Calculated properties

Ca₃SnTe₄ in Pm3̄m, cubic was studied in PET-OMAD-S (machine-learned potential), where its mean atomic volume equals 31 Å³ per atom.